When TaWMo2C4 (tantalum tungsten molybdenum carbide) (space group P-6m2, No. 187) is calculated with GGA-PBEsol, the density of states within about 0.2 eV of the Fermi level is 0.294 states/eV per atom.
When RhNiAl2 (space group P4/mmm) is calculated with RPBE, the density of states within about 0.2 eV of the Fermi level is 0.454 states/eV per atom and the mean Fermi velocity is 4.554 10⁵ m/s.
We ran r²SCAN on a two-dimensional crystal of TaSn3Se8 (tantalum tin selenide) (ε_biax = +2% in plane) (remark: doubtful) and found that its density of states within about 0.2 eV of the Fermi level is 0.247 states/eV per atom.
When TaSi2C3 (space group P3m1, No. 156) is calculated with GGA-PBEsol, the density of states within about 0.2 eV of the Fermi level is 0.399 states/eV per atom.
When YScAuGa intermetallic (space group F-43m, No. 216) is calculated with LDA (VWN), the density of states within about 0.2 eV of the Fermi level is 0.805 states/eV per atom and the mean Fermi velocity is 3.258 10⁵ m/s.
When CaCdSn2 intermetallic (space group P4/mmm, No. 123) (biaxially strained by -1.2% in the (001) plane) is calculated with PBE+SOC, the density of states within about 0.2 eV of the Fermi level is 0.430 states/eV per atom.
When SrPd2As2 (strontium palladium arsenide) (space group I4/mmm, No. 139) is calculated with DFT-LDA, the density of states within about 0.2 eV of the Fermi level is 0.369 states/eV per atom.
When diiron arsenide (space group P4/nmm, No. 129) (ISPIN = 1) is calculated with GGA-PBE, the density of states within about 0.2 eV of the Fermi level is 2.048 states/eV per atom.
Experimentally, Ni3Mn (Pm-3m) has an ordered moment of 3.18 μB (for Mn, ordered alloy, average Mn moment). When Cu3Au-type Ni3Mn is calculated with GGA-PBE, the density of states within about 0.2 eV of the Fermi level is 1.060 states/eV per atom, the spin polarisation near the Fermi level is 10.83 % and the largest spin moment on one atom is 3.032 μB.
We ran MS2 on CoPdGeSi (space group Pmm2, No. 25) (remark: doubtful) and found that its density of states within about 0.2 eV of the Fermi level is 0.490 states/eV per atom.
When VZr2N3 (vanadium zirconium nitride) (space group I4/mmm, No. 139) (at the lattice parameters of HfZr2N3) is calculated with r²SCAN, the density of states within about 0.2 eV of the Fermi level is 0.293 states/eV per atom, the spin polarisation near the Fermi level is 22.58 % and the largest spin moment on one atom is 2.212 μB.
We ran GGA-PBEsol on PbGe3 (lead germanide) (space group P-4m2, No. 115) (at the lattice parameters of SnGe3) (remark: doubtful) and found that its density of states within about 0.2 eV of the Fermi level is 0.091 states/eV per atom.
We ran MS2 on a two-dimensional crystal of NbWS4 (niobium tungsten sulfide) and found that its density of states within about 0.2 eV of the Fermi level is 0.419 states/eV per atom.
We ran GGA-PBE on ZrV4N5 (zirconium vanadium nitride) (space group I4/mmm, No. 139) and found that its density of states within about 0.2 eV of the Fermi level is 0.650 states/eV per atom.
When Fe3Ni3C2 (iron nickel carbide) (space group C2, No. 5) (ε_[001] = -4.5%, uniaxial) is calculated with GGA-PBE, the density of states within about 0.2 eV of the Fermi level is 0.813 states/eV per atom, the spin polarisation near the Fermi level is -31.07 % and the largest spin moment on one atom is 1.964 μB.
We ran GGA-PBE on Ag2MnSn intermetallic (space group Fm-3m, No. 225) and found that its density of states within about 0.2 eV of the Fermi level is 0.345 states/eV per atom, its mean Fermi velocity is 6.947 10⁵ m/s, its spin polarisation near the Fermi level is -34.95 %, its elastic constant C11 is 70.63 GPa, its elastic constant C12 is 81.80 GPa and its elastic constant C44 is 39.09 GPa.